With r2SCAN meta-GGA, we obtain for an In atom (bonded to 5 O; 3.39 Å from the defect) at an O vacancy holding one H (charge +1; as H on metal; the missing O was bonded to 1 In and 2 Ga; nearest metals Ga at 1.6 Å, In at 2.2 Å, Ga at 2.8 Å, In at 3.4 Å and Ga at 3.6 Å) in amorphous In-Ga oxide (In:Ga = 1:1) (remark: such values missed their lab check, which had only other elements; a learned potential made the glass; includes a lasting rearrangement of the glass) a quadrupole coupling C_Q of ¹¹⁵In of 234 MHz and a field-gradient asymmetry η of 0.54.
With RPBE, we obtain for Fe impurity at the Σ5 (310)[001] symmetric tilt grain boundary in face-centered cubic Cu (areal solute density 1/0.81 nm⁻²) (remark: only its sign in r2SCAN was checked against measurements) a Rice-Wang change in the work of separation per solute atom (negative if embrittling) (solute at its most stable site on either fracture surface) of 0.01 eV.
Calculations on an N atom (in C4H12NSi; bonded to 2 C and Si, and to Ti of the surface) of the adsorbed product of the step SiH2(NEt2)2 → SiH2(NEt2)* + NEt2* on bare TiN (100) substrate (adsorbed at a surface density of 0.86 × 10¹⁴ per cm²) with r²SCAN on r²SCAN+rVV10 geometries (remark: the program warned about the relaxation's electronic state; the product may have lower forms) yield a Bader charge of N (ground state) of -1.53 e.
Calculations on solid Hf2(thd)2(OiPr)6 (molecular crystal (P-1, 1 f.u. per primitive cell), disordered crystal modelled with a single ordered arrangement) with rev-vdW-DF2 yield a mean Hf-O bond length of 2.083 Å, a mean bridged Hf-Hf distance of 3.450 Å, a shortest intermolecular H-H contact of 2.23 Å, a shortest intermolecular C-H contact of 2.91 Å and a shortest intermolecular C-C contact of 3.57 Å.
With r²SCAN-D4//ωB97X-D3(BJ), we obtain for the gas-phase dissociative ionization e⁻ + CoCp(CO)(NMe3) → Co(CO)(NMe3) + Cp⁺ + 2 e⁻ (remark: not checked against measurements; a ground state's spin is unsure) a thermochemical threshold energy at 0 K of 10.97 eV.
Calculations on a C atom (bonded to H, O and C) of intact adsorbed MeCHO on hydroxylated anatase TiO2(001), with 4.7 terminal OH per nm² (coverage 0.78 per nm²) with r²SCAN+rVV10 (remark: the real surface's full reconstruction is left out; at best metastable, as a reacted form is lower) yield a bond length C-H of 1.10 Å, a bond length C-O of 1.22 Å, a bond length C-C of 1.48 Å and a height above the adsorbate-free surface's top heavy atom of 1.1 Å.
Calculations on a C atom (bonded to 2 O and C) of intact adsorbed acetic acid on (-111) face of monoclinic-phase HfO2 hydroxylated to 2.3 terminal and 2.3 bridging OH nm⁻² with 2.3 coadsorbed H2O nm⁻² (adsorbed at a surface density of 0.76 × 10¹⁴ per cm²) with r²SCAN ΔSCF on r²SCAN+rVV10 geometries (remark: not checked against measurements; at best metastable, as a reacted form is lower) yield an initial-state part of the C 1s shift (relative to C bonded to 2 O and C in gaseous AcOH) of 0.77 eV.
Calculations on an ordered monolayer of the amine C10H6F17N (R-NH2 → RNH2*, R = 1H,1H,2H,2H-perfluorodecyl) on bare SnO2(110) in the rutile structure (2.33 × 10¹⁴ molecules/cm², 1 per cell) with rev-vdW-DF2 (remark: sensitive to the slab's thickness) yield a number of gauche bonds in the tails of 0 per cell, a mean number of bonds to the surface of 1 per molecule and a bond length from the molecule's N to the surface's Sn of 2.28 Å.
Calculations on beryllium and germanium co-doped AlN, hexagonal BN-like polymorph with planarity enforced, 12.5% and 12.5% of cation sites respectively (stress-free, Al36Be6Ge6N48 SQS supercell, one configuration) with r²SCAN+rVV10 (remark: not checked against measurements) yield a lattice constant a of 3.236 Å and a lattice constant c of 4.243 Å.
With RPBE//rev-vdW-DF2, we obtain for the decomposition of MoO2Cl2* to MoO2Cl* + Cl* over silicon-terminated Mo3Si(110) with preadsorbed iodine (5.9 atoms/nm²) (cell cross-section 1.35 nm^2) (remark: the barrier may be far too high, as the path may not begin at the reactant's lowest pose; the layer rearranges into a higher form than its reference, and a lower one may exist) an energy of the transition state relative to the gas-phase reactant of 2.87 eV.
Calculations on the gas-phase reaction MoCl5 + cyclo[OSiH2OSiH2OSiH2OSiH2] → Mo(OSiH2OSiH2OSiH2OSiH2Cl)Cl4 (second reactant: a molecular model of a siloxane ring of four Si; surface modeled: silica) with PW6B95-D3(BJ)//ωB97X-D3(BJ) (remark: not checked against measurements; the new group bends back onto the metal, which a surface may not allow) yield a reaction enthalpy at 298 K of -55.7 kJ/mol.
Calculations on an In atom (bonded to 6 O; 2.60 Å from the defect) at interstitial H (charge -1; as a hydroxyl; nearest metals In at 2.6 Å, In at 2.8 Å, In at 2.8 Å, In at 2.8 Å and In at 2.8 Å) in amorphous In-Zn oxide (In:Zn = 5:1) with r2SCAN meta-GGA (remark: such values missed their lab check, which had only other elements; a learned potential made the glass; it may ionize in a larger cell; metals trap two of the electrons, and in HSE06 such forms are almost never as stable as charge +1; includes a lasting rearrangement of the glass; the sign means little, as η is near 1) yield a quadrupole coupling C_Q of ¹¹⁵In of 215 MHz and a field-gradient asymmetry η of 0.93.
Calculations on a defect pair of Sc replacing Hf and F replacing O in HZO (HfZrO4) [Pc, No. 7] (polar orthorhombic phase, Hf and Zr in alternate (001) planes, charge 0, on the O site with 2 Hf at 2.04 to 2.13 Å and 1 Zr at 2.17 Å, atom: Hf with 6 O at 2.02 to 2.23 Å and 1 F at 2.25 Å, 2.3 Å from the defect) with PBEsol ΔSCF on r²SCAN geometries (remark: such values missed their lab check, which had only other elements; the frozen core may make Hf's shifts 10 to 20% too large) yield a core-level Hf 4f binding-energy shift (relative to the perfect crystal) of 0.18 eV.
Calculations on a Ruddlesden-Popper Sr4Ti3O10 supercell (2 f.u.) in which Ba replaces 2 of the Sr atoms (most stable ordering found, fully relaxed to zero stress, space group I4mm, a ≤ b in the undistorted Ruddlesden-Popper cell) with DFT-LDA (remark: not checked against measurements; functionals disagree on whether it's polar; the cell is polar, so this may be a frozen ferroelectric's response; includes local shifts around the defects) yield an ionic polarization from formal charges of 1.0 μC/cm².
Calculations on a Zr atom (bonded to 5 O at 2.08 to 2.18 Å, 1 F at 2.24 Å and 1 N at 2.73 Å; bonded to the added F; 2.7 Å into the amorphous ZrO2 from the electrode's outer plane) at F on O's site (1.9 Å into the amorphous ZrO2 from the electrode's outer plane) in a stack of amorphous ZrO2 between TiN(001) electrodes with 5.2 more O per nm² with r²SCAN ΔSCF (remark: atoms' shifts narrowly missed their lab check; one small model of the interface; a final state screened by an electron from the metal, up to 1 eV under the poorly screened one) yield a core-level Zr 3d binding-energy shift (relative to the same atom without the defect) of 0.16 eV.
Calculations on the BH2 adsorbate on Ir(111) precovered with acetylacetonate (acac) at an areal density of 1.9 nm⁻² (1.61 nm² cell, acac: acetylacetonate) with r²SCAN+rVV10//rev-vdW-DF2 (remark: the same calculation in rev-vdW-DF2 missed its lab check on clean surfaces) yield a formation energy (against BH3(g) and H2(g)) of -2.50 eV.
Calculations on the reaction Si-O + H2S → Si-SH + H-O of one molecule with one Si-O bond in a-SiO2 (1 OH per 6 Si, Si36O75H6 supercell) (in the product structure for one 1.61 Å bond of the attacked SiO4 unit, selected for low transition-state energy, the leaving O bridging 2 Si at an angle of 140°) with r²SCAN+rVV10 (remark: the glass is a bond-switching model) yield a distance from the attacked Si to the leaving O of 3.35 Å, a distance from the attacked Si to the molecule's S of 2.11 Å, a distance from the molecule's S to the transferred H of 2.57 Å and a distance from the leaving O to the transferred H of 0.97 Å.
With transition-state theory on HSE06-D3(BJ)//r²SCAN+rVV10 with a CCSD(T) cluster correction, we obtain for the reaction O-SiHMe2* + NH3 → O-SiMe2(NH2)* + H2 (co-reactant's ligand exchange; following O-H* + SiH2Me2 → O-SiHMe2* + H2; the grafted Si is bonded to one O of the surface) on α-cristobalite SiO2(101) with 4.9 single silanols per nm² (1.63 nm² cell) (remark: r2SCAN+rVV10 missed its lab check on barriers) a log10 of the rate of crossing the barrier in s⁻¹ (from the gas at 1 Torr, per free site, 100 °C) of -12.2, a log10 of the rate of crossing the barrier in s⁻¹ (from the gas at 1 Torr, per free site, 200 °C) of -9.6, a log10 of the rate of crossing the barrier in s⁻¹ (from the gas at 1 Torr, per free site, 300 °C) of -7.8, a log10 of the rate of crossing the barrier in s⁻¹ (from the gas at 1 Torr, per free site, 400 °C) of -6.6, a log10 of the rate constant of crossing the barrier in s⁻¹ (from the adsorbed state, 100 °C) of -10.0 and a log10 of the rate constant of crossing the barrier in s⁻¹ (from the adsorbed state, 200 °C) of -5.7.
With ωB97M-V/SMD//B3LYP-D4, we obtain for the aqueous cleavage of the Si-N bond of Si(NH2)3-N(SiH3)2 (a cluster model of silicon nitride) by H2O2 (keeping its O-O bond) (3 further explicit waters, etchant at 1 mol/L, associative path) (remark: this method missed its lab check; no saddle was found, so a constrained structure stands in for it) a Gibbs energy of the fourth transition state relative to the separated reactants (Si-N breaks, 25 °C) of 58.0 kJ/mol.
Calculations on Si2H6 on Si-precovered (15.6 nm⁻²), Si-terminated NiSi2(111) (cell cross-section 1.15 nm^2) with optB88-vdW//rev-vdW-DF2 (remark: the same calculation in rev-vdW-DF2 missed its lab check on clean surfaces) yield an adsorption energy (negative if bound) of -0.39 eV and a change in adsorption energy from the clean surface (positive if weaker) of 0.05 eV.
Calculations on a Zn atom (neighbours O at 1.94, 1.96 and 2.03 Å; H at 1.66 Å; nearest metal Zn at 2.95 Å; 1.66 Å from the defect) at an O vacancy holding one H (charge +1; as H on metal; the missing O was bonded to 4 Zn; nearest metals Zn at 1.8 Å, Zn at 1.8 Å, Zn at 2.0 Å, Zn at 2.4 Å and Zn at 3.1 Å) in amorphous oxide of In and Zn in the atomic ratio 1:2 with r²SCAN ΔSCF (remark: not checked against measurements; a learned potential made the glass; without the cell's charged background, about 0.2 eV higher per unit of positive charge) yield a core-level Zn 2p binding-energy shift (relative to its element's mean in the defect-free film) of 0.30 eV.
With r²SCAN ΔSCF on HSE06 geometries, we obtain for a Si atom (bonded to 1 H at 1.47 Å, 2 O at 1.63 to 1.64 Å and 1 N at 1.72 Å; bonded to the added H; 1.8 Å into the amorphous SiO2 from the interface at the Si face (0001) of 4H-SiC) at an O vacancy with added H (charge -1; 1.6 Å into the amorphous SiO2 from the interface at the Si face (0001) of 4H-SiC) in a stack of nitrided SiO2 on the (0001) and (000-1) faces of 4H-SiC (remark: atoms' shifts narrowly missed their lab check; one small model of the interface; a lower structure may be missing; the frozen core made Si's shifts 12% too large in test molecules; includes this model's interface dipole) a core-level Si 2p binding-energy shift (relative to the mean line inside the 4H-SiC without the defect) of 0.81 eV.
With r2SCAN meta-GGA, we obtain for the O atom (of those within 4 Å) whose 1s level changes most at an O vacancy (charge 0) in amorphous In2O3 (remark: such values missed their lab check; a learned potential made the glass; most sites may ionize in a larger cell; some sites aren't minima in HSE06; some sites include a lasting rearrangement of the glass) a size of the quadrupole coupling C_Q of ¹⁷O (mean over 21 sites) of 3.49 MHz, a size of the quadrupole coupling C_Q of ¹⁷O (lowest of 21 sites) of 1.33 MHz, a size of the quadrupole coupling C_Q of ¹⁷O (highest of 21 sites) of 5.85 MHz, a scatter (1σ) of the size of the quadrupole coupling C_Q of ¹⁷O (over 21 sites) of 1.37 MHz, a size of the quadrupole coupling C_Q of ¹⁷O (mean over the 8 sites where it's bonded to 3 In) of 4.83 MHz and a size of the quadrupole coupling C_Q of ¹⁷O (mean over the 13 sites where it's bonded to 4 In) of 2.66 MHz.
With optB88-vdW//rev-vdW-DF2, we obtain for OH adsorbed on Br-precovered Mo(321) with 6.3 Br atoms per nm² (cell cross-section 1.11 nm^2) (remark: the same calculation in rev-vdW-DF2 missed its lab check on clean surfaces) a formation energy (against H2O(g) and H2(g)) of -1.37 eV and a change in adsorption energy from the clean surface (positive if weaker) of 0.49 eV.